First-principles data

LiBr(110) (Fm-3m) on top of CuGaSe2(110) (I-42d)
functional: r2SCAN+rVV10 with HSE06 band edges
valence offset (film less substrate): -2.53 eV
conduction offset (film less substrate): 2.24 eV